DFT results

We ran PBEsol on Ca3VO4 (space group Pm-3m) and found that its Debye characteristic temperature from elastic data is 675.0 K.
When MgRuO3 (space group Pnma) is calculated with MACE-MPA-0 (machine-learned potential), the Debye characteristic temperature from elastic data is 493.3 K.
We ran PBEsol on RbYOSe (space group Pmm2) (on the lattice of RbLaOSe) and found that its Debye characteristic temperature from elastic data is 220.7 K.
We ran PBEsol on half-Heusler MnPtSb and found that its Debye characteristic temperature from elastic data is 216.0 K.